compound  space group  case  method  remark  result  measured
trirutile ZnTa2O6  -  +3% strain applied along the [001] axis  DFT-r2SCAN  -  lowest optical-branch frequency at the BZ center (negative for an imaginary mode) 25.89 cm^-1; mean high-frequency relative permittivity 5.143; mean long-wavelength refractive index 2.268; birefringence (ne − no) 0.092  -
Hf2Ru  P4/mmm  -  LDA+SOC  -  theoretical bandgap 0.00 eV  -
As2 B5 P2 Sb1  Imm2, #44  -  DFT-HSE06  -  theoretical direct band gap 1.295 eV  -
Ir5 Mn1  P2/m, #10  -  rev-vdW-DF2  -  magnetization M 0.30 μB/atom  -
Ag1 Bi3 Sn2  Cc, #9  -  DFT-PBEsol  -  E_f 0.17 eV/atom  -
Cd2 Mg1 Te5 Zn2  P1, #1  -  DFT-r2SCAN  -  atomic volume 32.1 Å3/atom  -
CaSc2Se4  I422  -  DFT (LDA)  -  lowest optical-branch frequency at the BZ center (negative for an imaginary mode) 44.56 cm^-1  -
Cd3 Mg2 Se5  Cm, #8  -  PET-OMat-S (machine-learned potential)  -  E_f -0.87 eV/atom  -
Hf1 Sn1 Zr1  P4/nmm, #129  -  DFT-PBEsol  -  density of states N(E) averaged over approximately EF ± 0.2 eV 0.706 states/eV per atom  -
Au2 Ca1 Sn2  I4/mmm, #139  -  PBEsol+D3(BJ)  -  E_f -0.47 eV/atom  -
Al1 Cu1 O6 Sn2  R3, #146  at a pressure of 8 GPa  rigid-ion Morse (force field)  -  lowest optical-branch frequency at the BZ center (negative for an imaginary mode) 106.3 cm^-1  -
As1 Ba1 H1 Zn1  P3m1, #156  -  DFT (LDA)  -  theoretical bandgap 0.84 eV  -
Hf1 Pt1 S1 Se3  P3m1, #156  at a pressure of 3 GPa  r2SCAN+D3(BJ)  -  cell parameter a 3.661 Å; c-axis length 11.01 Å; density 8.353 g/cm3; average nearest-neighbor distance 2.530 Å; shortest bond length from Se to its first coordination sphere 2.489 Å; largest Se–ligand distance in the first coordination shell 2.653 Å  -
HfPdNiGa  F-43m  -  SCAN  -  density of states N(E) averaged over approximately EF ± 0.2 eV 0.590 states/eV per atom; average Fermi velocity 4.188 10⁵ m/s  -
Cu1 In4 Sb1  C2/m, #12  -  DFT-PBEsol  without LO-TO splitting  maximum zone-center phonon frequency (no LO-TO splitting) 177 cm^-1  -
Ag2 Hf1 O6 W1  R-3, #148  -  vdW-DF3-opt2  -  theoretical direct band gap 1.663 eV  -
Pd1 V8  I4/mmm, #139  at a pressure of 4.5 GPa  r2SCAN+SOC  -  density of states N(E) averaged over approximately EF ± 0.2 eV 0.979 states/eV per atom  -
Br1 F3 Na4  Pm-3m, #221  -  DFT-PBEsol  -  E_f -2.24 eV/atom  -
Ge3 O8 Ti1  C222, #21  -  DFT-HSE06  -  formation energy referenced to the I41/amd phases of TiO2 and GeO2 17.41 meV per atom  -
Ba2 O3 Zn1  Pnma, #62  constrained to the Sr2ZnO3 lattice  rigid-ion Morse (force field)  without LO-TO splitting  maximum zone-center phonon frequency (no LO-TO splitting) 656 cm^-1  -
Ge1 Pb3 S2 Se4 Sn2  Amm2, #38  -  DFT-HSE06  doubtful: it includes the strain energy of another functional's geometry  formation energy referenced to the I4mm phases of Pb2SnSSe2 and Ge2SnSSe2 -3.510 meV per atom  -
Pb1 S4 Sn3  Cmmm, #65  -  HISS+SOC  doubtful: the gap is so narrow that the bands may be crossed or inverted  theoretical bandgap 0.13 eV  -
F4 Mg1 Tl2  I4/mmm, #139  -  DFT-r2SCAN  -  lowest optical-branch frequency at the BZ center (negative for an imaginary mode) 37.69 cm^-1; mean high-frequency relative permittivity 3.321; mean long-wavelength refractive index 1.822; birefringence (ne − no) -0.050  -
Ag1 Ca1 La1 Se3  P21/m, #11  -  rSCAN  -  electron effective mass 0.49 m_0  -
N2 Ti1 Zn1  I-42d, #122  (001)-plane biaxial strain: +3%  DFT-PBEsol  -  E_strained − E_unstrained 9.640 meV per atom; direction-averaged in-plane stress σip (positive for tension) 4.460 GPa  -
alpha-GaN  -  -  PBEsol on HSE06 bands + spin-orbit coupling  -  electron mobility (directional average, 300 K) 1764 cm²/(V s); electron mobility perpendicular to the c axis at room temperature 1815 cm²/(V s); electron mobility parallel to c at room temperature 1663 cm²/(V s); μe along the stress axis at room temperature 1815 cm²/(V s); mean electron mobility transverse to the applied stress at room temperature 1739 cm²/(V s); orientation-averaged mobility of holes at room temperature 62.24 cm²/(V s)  electron mobility 900 cm²/(V s) (hexagonal, 298 K), electron mobility 1250 cm²/(V s) (wurtzite, 298 K), electron mobility 1000 cm²/(V s) (bulk), hole mobility 30 cm²/(V s) (wurtzite, highest value)
La1 N1 Ru2 Si2  I4/mmm, #139  -  PET-OMat-S (machine-learned potential)  -  atomic volume 16.2 Å3/atom  -
Sc2LaBiO6  Cc  -  DFT-r2SCAN  -  electron effective mass 0.68 m_0  -
chalcopyrite-type ZnSnSb2  -  -1% strain applied along the [110] axis  DFT-PBEsol  -  E_strained − E_unstrained 0.578 meV per atom; uniaxial tensile stress (negative in compression) -0.641 GPa  -
Pt4 Ru1  I4/m, #87  -  WC  -  density of states N(E) averaged over approximately EF ± 0.2 eV 1.363 states/eV per atom  -
AgNi2Cu3  P6/mmm  -  WC  -  theoretical bandgap 0.00 eV  -
Cd3 S1 Se1 Te1  C2221, #20  -  BEEF-vdW  -  atomic volume 31.2 Å3/atom  -